Computed values

crystal; symmetry; system; theory; remark; result
trigonal BaSbAs; P3m1; -; r2SCAN meta-GGA; -; E_form -0.8 eV per atom
monoclinic Cd2Si2P3Bi; C2; -; GW (G0W0@HSE06); -; calculated band gap Eg 1.2 eV
tetragonal Cu5AgPt2; I4/mmm; -; r²SCAN+SOC; -; E_form -0.1 eV per atom
tetragonal Al2Co3Sc; P4/mmm; -; DFT (PBEsol); -; average volume per atom 12 Å³/atom
rhombohedral Hf3TeSe8; R-3m; -; rVV10; -; "direction-averaged hole mass mh (harmonic mean) 0.532 m0; GH 16.19 GPa; Hill-averaged Young's modulus 41.72 GPa; second-order elastic constant C11 99.72 GPa; second-order elastic constant C12 23.61 GPa"
monoclinic TaV2ZrN4; P2/m; -; PBEsol+DMFT; -; "max. long-lived d moment (PM state) 1.743 Bohr magnetons; instantaneous d-shell moment (maximum over sites) 2.313 Bohr magnetons"
Sn5STe4; C2/m; -; AM05; doubtful: it includes the strain energy of another functional's geometry; E_form -0.3 eV per atom
Ga2Si2O7; Fd-3m; on the lattice of In2Si2O7; HSE06 hybrid DFT; without LO-TO splitting; highest optical phonon frequency at Γ 842 cm^-1